Simulation summary

SrSc2Po4 in P2/c by r²SCAN+rVV10 → largest principal effective mass of holes 1.16 m_0, splitting between the top two valence bands at the VBM 0.03 eV, smallest splitting between the lowest and next conduction bands near the conduction band minimum 0.00 eV, smallest energy separation to the next band among states near the valence band maximum 0.01 eV
Rb2SnTe5 in I4/mcm by r²SCAN+rVV10 → largest principal effective mass of holes 1.75 m_0, splitting between the top two valence bands at the VBM 0.19 eV, smallest splitting between the lowest and next conduction bands near the conduction band minimum 0.15 eV, smallest energy separation to the next band among states near the valence band maximum 0.04 eV, Nv*K* (electrons) 1.3
Te2Cl in Pnma by r²SCAN+rVV10 → largest principal effective mass of holes 29.72 m_0, splitting between the top two valence bands at the VBM 0.02 eV, smallest splitting between the lowest and next conduction bands near the conduction band minimum 0.00 eV, smallest energy separation to the next band among states near the valence band maximum 0.00 eV, absolute CBM offset between spin channels 0.00 eV, abs(Ev↑ − Ev↓) 0.00 eV
Li8ZrO6 in R-3 by r2SCAN → largest principal effective mass of holes 4.20 m_0, splitting between the top two valence bands at the VBM 0.05 eV, smallest splitting between the lowest and next conduction bands near the conduction band minimum 0.06 eV, smallest energy separation to the next band among states near the valence band maximum 0.00 eV
GaSe in P2/m by r²SCAN+rVV10 → largest principal effective mass of holes 2.03 m_0, splitting between the top two valence bands at the VBM 0.96 eV, smallest splitting between the lowest and next conduction bands near the conduction band minimum 0.54 eV, smallest energy separation to the next band among states near the valence band maximum 0.23 eV, avg. intralayer hole eff. mass 1.29 m_0; vs expt.: GaSe (phase not stated): hole mass 0.5 m_e (density-of-states, approximate value, p-type, Hall constant)
TlCuZrS3 in Cmcm by a calculation of effective masses (r²SCAN on HSE06's structure, without spin-orbit coupling) (remark: or more) → largest principal effective mass of holes 50 m_0
cubic double perovskite Sr2CdWO6 in Fm-3m by r2SCAN → largest principal effective mass of holes 0.72 m_0, splitting between the top two valence bands at the VBM 0.00 eV, smallest splitting between the lowest and next conduction bands near the conduction band minimum 0.50 eV, smallest energy separation to the next band among states near the valence band maximum 0.00 eV
CdMn2Br6 in P-31m by r²SCAN+U+rVV10 (remark: or more) → largest principal effective mass of holes 50 m_0
Mn2TlAsSe in I4mm by r2SCAN → largest principal effective mass of holes 7.82 m_0, splitting between the top two valence bands at the VBM 0.28 eV, smallest splitting between the lowest and next conduction bands near the conduction band minimum 0.34 eV, smallest energy separation to the next band among states near the valence band maximum 0.06 eV
Hg2GeSe4 in I-4 by r2SCAN → largest principal effective mass of holes 0.77 m_0, splitting between the top two valence bands at the VBM 0.00 eV, smallest splitting between the lowest and next conduction bands near the conduction band minimum 1.59 eV, smallest energy separation to the next band among states near the valence band maximum 0.00 eV, absolute CBM offset between spin channels 0.00 eV, abs(Ev↑ − Ev↓) 0.00 eV
Hg2WO4 in C2/c by r²SCAN+rVV10 → largest principal effective mass of holes 1.17 m_0, splitting between the top two valence bands at the VBM 1.00 eV, smallest splitting between the lowest and next conduction bands near the conduction band minimum 0.04 eV, smallest energy separation to the next band among states near the valence band maximum 0.79 eV, absolute CBM offset between spin channels 0.00 eV, abs(Ev↑ − Ev↓) 0.00 eV
CdNiBr4 in R-3m by r²SCAN+rVV10 (remark: or more) → largest principal effective mass of holes 50 m_0
2H-AgAlO2 by r2SCAN → largest principal effective mass of holes 2.611 m_0, splitting between the top two valence bands at the VBM 0.31 eV
Sr2ZnSi2O7 in P-421m by r2SCAN → largest principal effective mass of holes 3.60 m_0, splitting between the top two valence bands at the VBM 0.43 eV, smallest splitting between the lowest and next conduction bands near the conduction band minimum 1.86 eV, smallest energy separation to the next band among states near the valence band maximum 0.14 eV, absolute CBM offset between spin channels 0.00 eV, abs(Ev↑ − Ev↓) 0.00 eV
CuAlSn2P4 in I-4 by r²SCAN+rVV10 → largest principal effective mass of holes 0.48 m_0, splitting between the top two valence bands at the VBM 0.00 eV, smallest splitting between the lowest and next conduction bands near the conduction band minimum 0.00 eV, smallest energy separation to the next band among states near the valence band maximum 0.00 eV, absolute CBM offset between spin channels 0.00 eV, abs(Ev↑ − Ev↓) 0.00 eV
SmCrS3 in Pnma by r2SCAN → largest principal effective mass of holes 2.55 m_0, splitting between the top two valence bands at the VBM 0.26 eV, smallest splitting between the lowest and next conduction bands near the conduction band minimum 0.40 eV, smallest energy separation to the next band among states near the valence band maximum 0.00 eV, absolute CBM offset between spin channels 0.00 eV, abs(Ev↑ − Ev↓) 0.00 eV
Hg5As2I4 in Cc by r²SCAN+rVV10 → largest principal effective mass of holes 7.02 m_0, splitting between the top two valence bands at the VBM 0.09 eV, smallest splitting between the lowest and next conduction bands near the conduction band minimum 1.31 eV, smallest energy separation to the next band among states near the valence band maximum 0.00 eV, absolute CBM offset between spin channels 0.00 eV, abs(Ev↑ − Ev↓) 0.00 eV
layered Cs3Sb2I9 by r²SCAN+rVV10 → largest principal effective mass of holes 1.51 m_0, splitting between the top two valence bands at the VBM 0.73 eV, smallest splitting between the lowest and next conduction bands near the conduction band minimum 0.67 eV, smallest energy separation to the next band among states near the valence band maximum 0.49 eV, absolute CBM offset between spin channels 0.00 eV, abs(Ev↑ − Ev↓) 0.00 eV
V2O5 in C2/m by r²SCAN+rVV10 → largest principal effective mass of holes 14.11 m_0, splitting between the top two valence bands at the VBM 0.39 eV, smallest splitting between the lowest and next conduction bands near the conduction band minimum 0.01 eV, smallest energy separation to the next band among states near the valence band maximum 0.09 eV, average in-plane me* 3.16 m_0
NiCr2S4 in C2/m by r²SCAN+rVV10 → largest principal effective mass of holes 3.30 m_0, splitting between the top two valence bands at the VBM 0.89 eV, smallest splitting between the lowest and next conduction bands near the conduction band minimum 0.89 eV, smallest energy separation to the next band among states near the valence band maximum 0.16 eV
ordered GeSe0.75S0.25 in Pm by r²SCAN+rVV10 → largest principal effective mass of holes 1.62 m_0, splitting between the top two valence bands at the VBM 0.83 eV, smallest splitting between the lowest and next conduction bands near the conduction band minimum 0.04 eV, smallest energy separation to the next band among states near the valence band maximum 0.23 eV, absolute CBM offset between spin channels 0.00 eV, abs(Ev↑ − Ev↓) 0.00 eV
Ba2Ge in Pnma by r²SCAN+rVV10 → largest principal effective mass of holes 1.198 m_0, splitting between the top two valence bands at the VBM 0.31 eV, average effective mass of the heavier carrier 0.46 m_0, electron vs. hole anisotropy contrast 4.0
Li3VSe4 in P-43m by r2SCAN → largest principal effective mass of holes 1.639 m_0, splitting between the top two valence bands at the VBM 0.57 eV, Nv*K* (electrons) 1.7
Cd2ZnTeO6 in R3 by r²SCAN+rVV10 → largest principal effective mass of holes 7.88 m_0, splitting between the top two valence bands at the VBM 0.11 eV, smallest splitting between the lowest and next conduction bands near the conduction band minimum 4.12 eV, smallest energy separation to the next band among states near the valence band maximum 0.00 eV, absolute CBM offset between spin channels 0.00 eV, abs(Ev↑ − Ev↓) 0.00 eV